Simulation summary

| formula | space group | case | method | result |
|---|---|---|---|---|
| monoclinic hafnium zirconium nitride (HfZr₂N₃) | #8 | - | DFT-PBEsol | density of states within about 0.4 eV of the Fermi level 0.253 states/eV per atom |
| orthorhombic intermetallic VW₂ (001) surface | #69 | 13.0-Å-thick slab | DFT-PBEsol | surface energy 3.29 J/m² |